First-principles data

## SiO2(101) (α-cristobalite, single SiOH: 4.9 nm⁻²), C atom (in C6H20InN3; bonded to 3 H and N; 1.2 Å above the adsorbate-free surface's top heavy atom) of reacted In(NMe2)3 (turned into C6H20InN3 (with H2 from the slab, on O)), adsorbed at a surface density of 0.61 × 10¹⁴ per cm²
r²SCAN on r²SCAN+rVV10 geometries results
remark: other products may be lower
Bader charge of C (ground state): 0.29 e
Bader charge of C (with the core hole, counting its charge): -0.78 e
adsorbate's gain of Bader electrons with the core hole (which overstates the charge transfer): 0.10

## a-InGaZnO4 at a low density of 4.75 g/cm³, O atom (bonded to 2 In and 1 Zn; 3.42 Å from the defect) at an O vacancy holding one H (charge +1; as H on metal; the missing O was bonded to 2 In and 1 Ga; nearest metals Ga at 1.7 Å, In at 2.1 Å, Zn at 3.3 Å, In at 3.4 Å and In at 3.6 Å)
HSE06 on r²SCAN geometries results
remark: such values missed their lab check; a learned potential made the glass; includes a lasting rearrangement of the glass
quadrupole coupling C_Q of ¹⁷O: 4.68 MHz

## the reaction MoO2(C2H4)Br* → MoO2Br* + C2H4* on Mo(110)
rev-vdW-DF2 results
Mo-C distance in the transition state (breaking bond): 3.19 Å
magnitude of the transition state's imaginary frequency (rigid slab): 77 cm-1
net Bader charge on the adsorbate in the transition state: -2.56 e
zero-point correction to the forward barrier: -0.02 eV

## bare Ru(0001), reaction [C2H5S]* + Ru(tmm)(CO)3 → [C2H5S]Ru(tmm)(CO)2* + CO (Ru(tmm)(CO)3 = tricarbonyl(trimethylenemethane)ruthenium) at a full inhibitor layer of ethanethiol (bound by EtSH → C2H5S* + ½ H2; 6.3 per nm²), 1.57 nm² cell, gas at 10 Pa
transition-state theory on r²SCAN+rVV10 results
remark: not checked against measurements; from a constrained structure, not a true saddle; with estimated vibrations
log10 of the prefactor of the reaction from the adsorbed state in s⁻¹ (250 °C): 12.5
log10 of the rate constant of the reaction from the adsorbed state in s⁻¹ (250 °C): -37.3

## gas-phase ligand exchange Si(CH3)3(N(CH3)2) + BH3 → SiH(CH3)3 + BH2N(CH3)2
transition-state theory with Eckart tunneling on CCSD(T)//ωB97X-D3(BJ) results
remark: not checked against measurements; overstated, as the saddle lies below the reactants
log10 of the rate constant in cm³ molecule⁻¹ s⁻¹ (100 °C, high-pressure limit): -11.6
log10 of the rate constant in cm³ molecule⁻¹ s⁻¹ (200 °C, high-pressure limit): -12.2
log10 of the rate constant in cm³ molecule⁻¹ s⁻¹ (300 °C, high-pressure limit): -12.6
log10 of the rate constant in cm³ molecule⁻¹ s⁻¹ (400 °C, high-pressure limit): -12.9

## elemental silicon (Si), Si self-interstitial, most stable geometry for each charge state
HSE results
lowest principal value of the elastic dipole (positive if it expands the crystal) (charge 0): 3.0 eV
middle principal value of the elastic dipole (positive if it expands the crystal) (charge 0): 6.0 eV
highest principal value of the elastic dipole (positive if it expands the crystal) (charge 0): 14.0 eV

## Co [P63/mmc], free-standing 0.43 nm thick (10-10) film, 4 atomic layers, both faces Co-terminated and cut 0.71 Å above the next layer, 300 K, current along [1-210], by projection on atomic spheres
GGA-PBEsol results
share of the ballistic conductance (layer 1 from the top): 28.3 %
share of the ballistic conductance (layer 2 from the top): 21.7 %

## GeSi3 [P-4m2], interstitial Ar, an ordered alloy
r²SCAN results
remark: may be far off, from a poor partition
Bader charge of the Ar atom (defect charge 0): -0.22 e